Task: estimate the PBEsol on r²SCAN geometries result for an additional lithium atom in the amorphous TiO2 matrix (charge state +1, EF at midgap, averaged over the lowest-energy site of each cell) (remark: not checked against measurements; a learned potential made the glass).
Answer: formation energy in the Li-rich limit (bulk Li reference) -3.54 eV and solution energy relative to a free Li atom -5.22 eV

Q: What does r²SCAN give for a substitutional copper impurity at the nitrogen site (CuN) in dimolybdenum nitride in #141 (element-rich limits at μi = μi(pure element) or where a vacancy formation energy reaches zero, other compounds neglected) (remark: not checked against measurements; the host's order may not be its lowest; the perfect host can distort, which makes this less sure)?
A: The E_sol(Cu), Mo-rich, μ_Cu = E_bulk(Cu) is 4.23 eV and the E_sol(Cu), N-rich, μ_Cu = E_bulk(Cu) is 4.27 eV.

Task: estimate the r²SCAN+rVV10 on rescaled r²SCAN geometries result for one Cl atom captured by the Pt monovacancy in platinum dialuminide in #225 (Cl neighboring 8 Al, incl. Pt vacancy formation, μ_Cl from HCl with H2 as product, μ_Pt from pure Pt) (remark: not checked against measurements).
Answer: heat of solution without zero-point correction 2.92 eV and solution energy with zero-point vibrational energy (ZPVE) evaluated at the r2SCAN level 2.88 eV

Task: estimate the PBEsol on rescaled r²SCAN geometries result for one F atom captured by the Al monovacancy in OsAl in #221 (F–Al coordination number 2, V_Al rearranged to V_Os + Os_Al, vacancy E_f included, references: HF (giving off H2) for F, the pure element for Al) (remark: not checked against measurements).
Answer: heat of solution without zero-point correction 3.94 eV and solution energy with zero-point vibrational energy (ZPVE) evaluated at the r2SCAN level 3.86 eV

Q: What does PBEsol on r²SCAN geometries give for Na at the Co position in cobalt disilicide in Fm-3m, no. 225 (rich limits from the elemental reference phases or the onset of spontaneous vacancy formation, neglecting secondary compound phases) (remark: not checked against measurements)?
A: The E_sol(Na), Co-rich, μ_Na = E_bulk(Na) is 5.17 eV and the E_sol(Na), Si-rich, μ_Na = E_bulk(Na) is 3.44 eV.

Q: What does r²SCAN give for Ar trapped at a vacancy of Ti in TiN in Fm-3m (Ar next to 6 N and 12 Ti, including the vacancy's formation, Ar taken from Ar gas, removed Ti referred to the pure element) (remark: not checked against measurements)?
A: The heat of solution without zero-point correction is 11.24 eV and the zero-point-corrected energy of solution ΔE_sol is 11.31 eV.

Task: estimate the RPBE on r²SCAN geometries result for an additional silver atom in the amorphous TaC matrix (largest-void insertion with ionic relaxation, mean of the per-site values) (remark: not checked against measurements; a learned potential made the glass; the glass settled further at some sites).
Answer: formation energy in the Ag-rich limit (bulk Ag reference) 1.05 eV

Task: estimate the r²SCAN result for a substitutional cobalt impurity at the tantalum site (CoTa) in tantalum carbide in #225 (remark: not checked against measurements).
Answer: E_sol(Co), μ_Co = E_bulk(Co), μ_Ta = E_bulk(Ta) 3.08 eV

Q: What does RPBE on rescaled r²SCAN geometries give for C trapped at a vacancy of Ni in Ni3Si in Pm-3m (C next to 5 Ni, including the vacancy's formation, C taken from diamond, removed Ni referred to the pure element) (remark: not checked against measurements)?
A: The heat of solution without zero-point correction is 2.40 eV.

Q: What does optB86b-vdW on r²SCAN geometries give for the tungsten interstitial (W_i) in Ti2CN in #141 (chemically ordered alloy) (remark: not checked against measurements; it pushes an atom of Ti off its site)?
A: The W defect formation energy (reference: elemental bulk W) is 10.24 eV.

Task: estimate the r²SCAN on r²SCAN+rVV10 geometries result for one Ar atom in hydrogenated silicon nitride glass (SiN:H, H atomic fraction 20%) represented by Si44N62H26 (lowest-energy site in one cell, centered 2.73 Å from the nearest atom of the pristine glass, shortest contact Ar–H 2.73 Å) (remark: not checked against measurements; the glass is a bond-switching model).
Answer: insertion energy (from the gas phase, negative when bound) -0.10 eV

Q: What does PBEsol on r²SCAN geometries give for the silver interstitial (Ag_i) in molybdenum mononitride in #62 (remark: not checked against measurements; the perfect host can distort, which makes this less sure; it pushes an atom of N off its site)?
A: The Ag defect formation energy (reference: elemental bulk Ag) is 9.41 eV.

Task: estimate the PBEsol on r²SCAN geometries result for the copper interstitial (Cu_i) in molybdenum monocarbide in #187 (remark: not checked against measurements).
Answer: Cu defect formation energy (reference: elemental bulk Cu) 5.82 eV

Q: What does r²SCAN give for an additional molybdenum atom in the amorphous Ti37Al27C36 matrix (largest-void insertion with ionic relaxation, mean of the per-site values) (remark: not checked against measurements; a learned potential made the glass)?
A: The formation energy in the Mo-rich limit (bulk Mo reference) is 0.30 eV.

Q: What does r²SCAN+rVV10 give for one HCl molecule in amorphous SiO2 with one OH group to six Si (modelled as Si36O75H6) (at one cell's lowest site, centred 3.33 Å from the nearest atom of the undisturbed glass, closest contact H to O 2.00 Å) (remark: not checked against measurements; the glass is a bond-switching model)?
A: The insertion energy (from the gas phase, negative when bound) is -0.55 eV and the solution-energy zero-point correction ΔE_ZPE is 0.05 eV.

Task: estimate the PBE0-D3(BJ) on r²SCAN+rVV10 geometries result for one He atom in amorphous Al3O3N (at one cell's lowest site, centred 2.18 Å from the nearest atom of the undisturbed glass, closest contact He to Al 2.20 Å) (remark: not checked against measurements; a learned potential made the glass).
Answer: insertion energy (from the gas phase, negative when bound) 0.33 eV

Q: What does rev-vdW-DF2 on r²SCAN+rVV10 geometries give for one CO2 molecule in glassy Si4O5N2 (lowest-energy site in one cell, centered 2.87 Å from the nearest atom of the pristine glass, shortest contact C–O 2.86 Å) (remark: not checked against measurements; a learned potential made the glass; for the intact gas, which may also react with the glass)?
A: The insertion energy (from the gas phase, negative when bound) is -0.42 eV.

Q: What does RPBE on r²SCAN geometries give for Mg on W's site in WC in P-6m2 (remark: not checked against measurements; may not be converged with the cell's size)?
A: The E_sol(Mg), μ_Mg = E_bulk(Mg), μ_W = E_bulk(W) is 3.94 eV.

Q: What does r²SCAN give for a substitutional titanium impurity at the aluminum site (TiAl) in nickel monoaluminide in #221 (element-rich limits at μi = μi(pure element) or where a vacancy formation energy reaches zero, other compounds neglected) (remark: not checked against measurements)?
A: The E_sol(Ti), Ni-rich, μ_Ti = E_bulk(Ti) is -0.92 eV and the E_sol(Ti), Al-rich, μ_Ti = E_bulk(Ti) is 0.14 eV.

Q: What does r²SCAN give for an additional rhodium atom in the amorphous Ta36Si14N50 matrix (largest-void insertion with ionic relaxation, mean of the per-site values) (remark: not checked against measurements; a learned potential made the glass; the glass settled further at some sites)?
A: The formation energy in the Rh-rich limit (bulk Rh reference) is -0.17 eV.

Task: estimate the rev-vdW-DF2 on r²SCAN+rVV10 geometries result for one Ne atom in glassy SiO2 of low density (lowest-energy site in one cell, centered 2.91 Å from the nearest atom of the pristine glass, shortest contact Ne–O 2.93 Å) (remark: not checked against measurements; the glass is a bond-switching model).
Answer: insertion energy (from the gas phase, negative when bound) -0.07 eV

Task: estimate the r²SCAN+rVV10 result for one H2O molecule in bridged organosilica glass (SiCOH) with 25% CH2 and 75% O bridges (simulated as Si32C16O48H32) (lowest-energy site in one cell, centered 2.22 Å from the nearest atom of the pristine glass, shortest contact H–O 1.92 Å) (remark: not checked against measurements; the glass is a bond-switching model).
Answer: insertion energy (from the gas phase, negative when bound) -0.57 eV and solution-energy zero-point correction ΔE_ZPE 0.09 eV

Q: What does HSE06 on r²SCAN geometries give for an extra Sb atom in OSG (SiCOH) with a methyl group on every Si (charge state +1, EF at midgap, averaged over the lowest-energy site of each cell) (remark: not checked against measurements; the glass is a bond-switching model)?
A: The solution energy relative to a free Sb atom is 0.48 eV.

Task: estimate the RPBE on rescaled r²SCAN geometries result for one C atom captured by the Si monovacancy in iridium monosilicide in #62 (4-fold Ir-coordinated C, relative to the defect-free host, chemical potentials of diamond and pure Si) (remark: not checked against measurements).
Answer: heat of solution without zero-point correction 3.89 eV

Task: estimate the DD-PBE0 on r²SCAN geometries result for an extra Mo atom in hydrogenated amorphous silicon carbonitride (SiCN:H) with 39% H (charge 0, mean over cells' lowest sites) (remark: not checked against measurements; the glass is a bond-switching model).
Answer: solution energy relative to a free Mo atom -2.26 eV

Task: estimate the RPBE on r²SCAN geometries result for an additional nickel atom in the amorphous Ni60Nb40 matrix (largest-void insertion with ionic relaxation, mean of the per-site values) (remark: not checked against measurements; a learned potential made the glass).
Answer: formation energy in the Ni-rich limit (bulk Ni reference) 0.08 eV

Task: estimate the r²SCAN+rVV10 on r²SCAN geometries result for an extra Mg atom in fluorosilicate glass (SiOF) with 7% F (charge +1, Fermi level at mid-gap, mean over cells' lowest sites) (remark: not checked against measurements; the glass is a bond-switching model).
Answer: formation energy in the Mg-rich limit (bulk Mg reference) 0.38 eV and solution energy relative to a free Mg atom -1.43 eV

Q: What does r²SCAN give for an additional tungsten atom in the amorphous TiSi matrix (largest-void insertion with ionic relaxation, mean of the per-site values) (remark: not checked against measurements; a learned potential made the glass)?
A: The formation energy in the W-rich limit (bulk W reference) is 0.40 eV.

Q: What does PBEsol on r²SCAN geometries give for Mo on Ti's site in Ti2N in P42/mnm (remark: not checked against measurements)?
A: The E_sol(Mo), μ_Mo = E_bulk(Mo), μ_Ti = E_bulk(Ti) is 1.25 eV.

Task: estimate the HSE06 on r²SCAN geometries result for an extra Ru atom in phosphosilicate glass with one P to eight Si (charge state -1, EF at midgap, averaged over the lowest-energy site of each cell) (remark: not checked against measurements; the glass is a bond-switching model).
Answer: solution energy relative to a free Ru atom 0.16 eV

Task: estimate the r²SCAN result for a substitutional ruthenium impurity at the carbon site (RuC) in tantalum hemicarbide in #164 (element-rich limits at μi = μi(pure element) or where a vacancy formation energy reaches zero, other compounds neglected) (remark: not checked against measurements).
Answer: E_sol(Ru), Ta-rich, μ_Ru = E_bulk(Ru) 5.02 eV and E_sol(Ru), C-rich, μ_Ru = E_bulk(Ru) 7.21 eV

Q: What does optB86b-vdW on r²SCAN geometries give for a substitutional aluminum impurity at the nitrogen site (AlN) in Ta4N3 in #139 (chemically ordered alloy, energetically preferred inequivalent site) (remark: not checked against measurements)?
A: The solution energy of Al relative to bulk Al and N2 is 7.68 eV.